Computed values

[GGA-PBE] CsTiF5 [Fmm2, no. 42]: total magnetic moment per atom = 0.0 μB/atom
[r2SCAN meta-GGA] ZrNb3 [P4/nmm, no. 129]: crystal density = 7.94 g/cm3, ΔE vs. competing phases = 32 meV atom⁻¹, E_coh = 6.21 eV per atom, DOS at the Fermi level = 1.50 per eV per atom
[r2SCAN+rVV10] Cu2PdBr4 [P4/mcc, no. 124]: formation energy per atom = -0.3 eV per atom
[r2SCAN meta-GGA] LiOH·H2O [C2/m, no. 12]: crystal density = 1.55 g/cm3, ΔE vs. competing phases = -18 meV atom⁻¹; vs expt.: density = 1510 kg/m³ (monoclinic, 298 K)